Calculated properties

When thermal ALD of Ru on Ru(101̄1) using Ru(Me-amd)2(CO)₂ followed by O₃ and then H₂ (doses: 10 Pa for 2 s then 100 Pa for 10 s then 100 Pa for 10 s, with 5 s purges, Me-amd: N,N'-dimethylacetamidinate) is calculated with a mean-field microkinetic model on rev-vdW-DF2 (worse than guessing on published processes) (remark: this model missed its lab check; the precursor already loosens a ligand as it lands; the model has no sink for the precursor's carbon, so any that stays limits growth; saturation is unsure, as dense layers rebuild the surface; self-limited growth), the net Ru growth per cycle (200 °C) is 2.9 atoms/nm², the net Ru growth per cycle (300 °C) is 3.8 atoms/nm² and the net Ru growth per cycle (400 °C) is 3.7 atoms/nm².